the Pd-Ag-Zn compound Pd₃AgZn₄ (Pmmm, No. 47) was studied in DFT-r2SCAN, where its minimum Pd–Zn interatomic distance equals 2.60 Å and its minimum Ag–Zn interatomic distance equals 2.65 Å.
MnNpBr5 (C2/c) was studied in r2SCAN+U, where its minimum Mn–Br interatomic distance equals 2.52 Å and its minimum Np–Br interatomic distance equals 2.90 Å.
Within DFT-r2SCAN, Sc2Co21B6 (Fm-3m) is found to have a minimum Co–B interatomic distance of 2.08 Å, a NN Co–Co separation of 2.32 Å and a minimum Sc–Co interatomic distance of 2.49 Å.
Within DFT-r2SCAN, CaAgSn (Imm2) is found to have a minimum Ag–Sn interatomic distance of 2.78 Å, a minimum Ca–Sn interatomic distance of 3.14 Å and a minimum Ca–Ag interatomic distance of 3.18 Å.
TlCeCuS₃ (thallium cerium copper sulfide) (Cmcm, No. 63) was studied in DFT-r2SCAN, where its minimum Cu–S interatomic distance equals 2.29 Å, its minimum Ce–S interatomic distance equals 2.73 Å and its minimum Tl–S interatomic distance equals 3.27 Å.
Within DFT-r2SCAN, the Ni-Pd-Cu-Ga compound NiPdCuGa (F-43m, No. 216) is found to have a minimum Ni–Cu interatomic distance of 2.54 Å, a minimum Ni–Ga interatomic distance of 2.54 Å and a minimum Pd–Cu interatomic distance of 2.54 Å.
V6O7F5 (P1) was studied in r2SCAN+U, where its minimum V–O interatomic distance equals 1.79 Å and its minimum V–F interatomic distance equals 2.02 Å.
Within DFT-r2SCAN, La7Co2Ag2 (Cmmm) is found to have a NN Ag–Ag separation of 2.67 Å and a minimum La–Co interatomic distance of 2.70 Å.